SrLiAs in P63/mmc, hexagonal was studied in vdW-DF-C09, where its lowest optical phonon at the zone centre (negative if imaginary) equals 74.62 cm⁻¹.

Within HSE, double perovskite MgLa2GeO6 ((0001) in-plane biaxial strain of -2%) is found to have a calculated smallest direct gap of 6.208 eV, an energy relative to the unstrained cell of 11.27 meV/atom and a mean in-plane stress, positive in tension of -7.677 GPa.

WHf3S4Se4 in R3m, rhombohedral was studied in GGA-PBEsol, where its density of states within about 0.4 eV of the Fermi level equals 0.364 states/eV per atom.

Within HSE12s, CO2 in P6222, hexagonal is found to have a calculated smallest direct gap of 9.365 eV.

Y4SnPTe2 in Imma, orthorhombic (C2/m-ordered, unlike-pair fraction 62%) was studied in r²SCAN, where its energy of formation equals -1.46 eV per atom.

Within GGA-PBEsol, CrAg3 in I4/mmm is found to have a volume of 16.3 Å³ per atom.

Within HISS, InNi8CuSn2 in P3m1 (on the lattice of PdNi8CuSn2) is found to have a density of states within about 0.4 eV of the Fermi level of 0.373 states/eV per atom.

Within PET-OMat-S (machine-learned potential), Pb2STe in C2/m, monoclinic is found to have an energy relative to the I41/amd order of -26.68 meV/atom.

Within HSE06+D3, HfS3 in Cmcm, orthorhombic ((010) in-plane biaxial strain of +1%) is found to have a longest distance from S to its first shell of neighbours of 2.714 Å and a strain normal to the (010) plane of -0.455 %.

CoTiAl6 in P-6m2, hexagonal was studied in MACE-MPA-0 (machine-learned potential), where its lowest optical phonon at the zone centre (negative if imaginary) equals -73.52 cm⁻¹.

YbCd2P2 in P-3m1, trigonal was studied in GGA-PBEsol, where its elastic constant C44 equals 38.22 GPa, its Poisson's ratio (Hill average) equals 0.263, its longitudinal speed of sound in a polycrystal equals 4.034 km/s, its transverse speed of sound in a polycrystal equals 2.287 km/s and its elastic Debye temperature equals 274.6 K.

CsRbCd2SbP in P-3m1, trigonal (lattice parameters set to CsRbZn2SbP values) was studied in PET-OMat-S (machine-learned potential), where its shear modulus (Hill average) equals 13.76 GPa, its Young's modulus (Hill average) equals 36.58 GPa, its elastic constant C11 equals 66.03 GPa, its elastic constant C12 equals 33.13 GPa, its elastic constant C13 equals 22.88 GPa and its elastic constant C33 equals 43.15 GPa.